{"formula": "ordered RbZnAs₀.₅P₀.₅", "sg": "P6̄m2", "case": "antisite phosphorus on the zinc sublattice (P_Zn), 1c position, (x, y, z) = (1/3, 2/3, 0)", "xc": "r2SCAN+rVV10 with HSE06 band edges", "remark": "further charges may be stable", "zero-phonon line (ZPL) for electron capture at q = +1 [eV]": 0.74, "lattice relaxation energy for electron capture by the +1 charge state [eV]": 0.51, "average phonon energy for electron capture in charge state +1 [meV]": 21, "HR factor S, lower limit (e⁻ capture, charge state +1)": 23.9, "classical barrier for electron capture by multiphonon emission at a center of charge +1 [eV]": 0.03}
{"formula": "Sr₂PO₃N", "sg": "Pnma", "case": "chlorine-on-oxygen substitution (Cl_O), 8d site (0.23, 0.53, 0.33)", "xc": "r2SCAN with HSE06 band edges", "remark": "further charges may be stable", "ZPL energy for hole capture by the -1 charge state [eV]": 3.16, "d_FC (hole capture, initial charge state -1) [eV]": 1.30, "average phonon energy for hole capture in charge state -1 [meV]": 70, "lower bound to the Huang-Rhys S factor for hole capture at a centre in charge state -1": 18.4, "classical barrier ΔE_b for non-radiative hole capture in the -1 charge state [eV]": 0.67, "vertical emission energy for radiative hole capture by the -1 state [eV]": 1.87}
{"formula": "MoAl₂O₆", "sg": "P4₂/mnm", "case": "magnesium-on-aluminum substitution (Mg_Al)", "xc": "r2SCAN with HSE06 band edges", "remark": "further charges may be stable", "zero-phonon line (ZPL) for electron capture at q = 0 [eV]": 1.75, "lattice relaxation energy for electron capture by the 0 charge state [eV]": 0.96, "average phonon energy for electron capture in charge state 0 [meV]": 58, "HR factor S, lower limit (e⁻ capture, charge state 0)": 16.4, "classical barrier for electron capture by multiphonon emission at a center of charge 0 [eV]": 0.16, "luminescence peak if a centre of charge 0 captures an electron radiatively [eV]": 0.79}
{"formula": "perovskite InBiO₃", "sg": "Pna2₁", "case": "indium self-interstitial (Inᵢ)", "xc": "r2SCAN with HSE06 band edges", "remark": "further charges may be stable", "ZPL energy for hole capture by the +1 charge state [eV]": 2.34, "d_FC (hole capture, initial charge state +1) [eV]": 0.76, "average phonon energy for hole capture in charge state +1 [meV]": 51, "lower bound to the Huang-Rhys S factor for hole capture at a centre in charge state +1": 14.9, "classical barrier ΔE_b for non-radiative hole capture in the +1 charge state [eV]": 0.81, "vertical emission energy for radiative hole capture by the +1 state [eV]": 1.57}
{"formula": "ZnBaTe₂O₇", "sg": "Ama2", "case": "carbon-on-oxygen substitution (C_O), Wyckoff 4b, (x, y, z) = (0.25, 0.48, 0.97)", "xc": "r2SCAN with HSE06 band edges", "remark": "further charges may be stable", "ZPL energy for hole capture by the 0 charge state [eV]": 1.97, "d_FC (hole capture, initial charge state 0) [eV]": 0.72, "average phonon energy for hole capture in charge state 0 [meV]": 44, "lower bound to the Huang-Rhys S factor for hole capture at a centre in charge state 0": 16.6, "classical barrier ΔE_b for non-radiative hole capture in the 0 charge state [eV]": 0.54, "vertical emission energy for radiative hole capture by the 0 state [eV]": 1.24}
{"formula": "luzonite-type InGa3P4", "sg": "P-43m", "case": "P on Ga's site", "xc": "r2SCAN with HSE06 band edges", "zero-phonon line (ZPL) for electron capture at q = +2 [eV]": 1.11, "lattice relaxation energy for electron capture by the +2 charge state [eV]": 0.30, "average phonon energy for electron capture in charge state +2 [meV]": 33, "HR factor S, lower limit (e⁻ capture, charge state +2)": 9.1, "classical barrier for electron capture by multiphonon emission at a center of charge +2 [eV]": 0.55, "luminescence peak if a centre of charge +2 captures an electron radiatively [eV]": 0.81}
{"formula": "rhombohedral TiBaO₃", "sg": "R3m", "case": "nitrogen-on-oxygen substitution (N_O)", "xc": "r2SCAN with HSE06 band edges", "zero-phonon line (ZPL) for electron capture at q = 0 [eV]": 2.31, "lattice relaxation energy for electron capture by the 0 charge state [eV]": 1.02, "average phonon energy for electron capture in charge state 0 [meV]": 57, "HR factor S, lower limit (e⁻ capture, charge state 0)": 17.9, "classical barrier for electron capture by multiphonon emission at a center of charge 0 [eV]": 0.40, "luminescence peak if a centre of charge 0 captures an electron radiatively [eV]": 1.29}
{"formula": "CdP₂", "sg": "Pna2₁", "case": "phosphorus monovacancy (V_P), 4a site at (0.01, 0.73, 0.15)", "xc": "r2SCAN with HSE06 band edges", "ZPL energy for hole capture by the -1 charge state [eV]": 1.08, "d_FC (hole capture, initial charge state -1) [eV]": 0.38, "average phonon energy for hole capture in charge state -1 [meV]": 15, "classical barrier ΔE_b for non-radiative hole capture in the -1 charge state [eV]": 0.33, "vertical emission energy for radiative hole capture by the -1 state [eV]": 0.70, "emission FWHM at room temperature for hole capture in charge state -1 [eV]": 0.33}
{"formula": "8H-SiC", "case": "silicon monovacancy (V_Si), Wyckoff position 2b at (1/3, 2/3, 0.12)", "xc": "HSE06 hybrid DFT", "ZPL energy for hole capture by the +1 charge state [eV]": 1.47, "d_FC (hole capture, initial charge state +1) [eV]": 0.38, "vertical emission energy for radiative hole capture by the +1 state [eV]": 1.09, "emission FWHM at room temperature for hole capture in charge state +1 [eV]": 0.45}
{"formula": "MgZn3Se4", "sg": "I-42m", "case": "Li on Mg's site", "xc": "r2SCAN with HSE06 band edges", "remark": "further charges may be stable", "zero-phonon line (ZPL) for electron capture at q = 0 [eV]": 2.29, "lattice relaxation energy for electron capture by the 0 charge state [eV]": 0.54, "average phonon energy for electron capture in charge state 0 [meV]": 23, "HR factor S, lower limit (e⁻ capture, charge state 0)": 23.1, "classical barrier for electron capture by multiphonon emission at a center of charge 0 [eV]": 1.43, "luminescence peak if a centre of charge 0 captures an electron radiatively [eV]": 1.75}
{"formula": "chalcopyrite GaAgSe₂", "case": "selenium monovacancy (V_Se)", "xc": "r2SCAN with HSE06 band edges", "ZPL energy for hole capture by the -1 charge state [eV]": 0.98, "d_FC (hole capture, initial charge state -1) [eV]": 0.08, "vertical emission energy for radiative hole capture by the -1 state [eV]": 0.90, "emission FWHM at room temperature for hole capture in charge state -1 [eV]": 0.15}
{"formula": "ScBiTe₃", "sg": "R3m", "case": "tellurium self-interstitial (Teᵢ)", "xc": "r2SCAN+rVV10 with HSE06 band edges", "remark": "further charges may be stable", "zero-phonon line (ZPL) for electron capture at q = +1 [eV]": 0.97, "lattice relaxation energy for electron capture by the +1 charge state [eV]": 0.20, "average phonon energy for electron capture in charge state +1 [meV]": 17, "HR factor S, lower limit (e⁻ capture, charge state +1)": 12.3, "classical barrier for electron capture by multiphonon emission at a center of charge +1 [eV]": 0.73, "luminescence peak if a centre of charge +1 captures an electron radiatively [eV]": 0.77}